When the (110) facet of C1 N2 Ti3 [Cmcm] (8.0 Å film) is calculated with GGA-PBEsol, the surface energy σ is 2.33 J m⁻².
When Al1 Fe1 Ga1 Ta6 [P-6] is calculated with DFT-LDA, the calculated VBM–CBM gap is 0.00 eV.
We ran HSEsol on the (100) facet of Ag1 Ga2 Rh2 [P4/mbm] (14.2 Å film) (remark: doubtful: it includes the strain energy of another functional's geometry) and found that its surface energy σ is 1.93 J m⁻².
When an Ag-on-Pd substitution (Ag_Pd) (site 3 of 7) in Fe3 Pd13 [Amm2] (1 in 26) is calculated with GGA-PBEsol (remark: doubtful), the total spin moment per cell is 27.52 μB.